Simulation summary

Crystal & System & Functional & RPA-corrected tungsten vacancy formation energy [eV] \\
\hline
2H-WSeS & neutral W monovacancy & r²SCAN+rVV10 with the RPA's correction & 6.33 \\